First-principles data

With PBEsol, we obtain for ordered Cs0.5Rb0.5CN [Pmm2] (remark: doubtful: the cell and its end members may not have kept one structure) an excess enthalpy over a mechanical mixture of Pmmn RbCN and Pmmn CsCN of 8.013 meV/atom.